AsBi$_3$P$_2$ (Cm, no. 8) by r2SCAN+D3(BJ) => mean P–neighbor distance (3 nearest neighbors) 2.684 angstrom, mean Bi–neighbor distance (3 nearest neighbors) 2.708 angstrom
Rb4Pd2As3P (Pm) by r²SCAN => mean P–neighbor distance (3 nearest neighbors) 2.350 angstrom, mean As–neighbor distance (3 nearest neighbors) 2.472 angstrom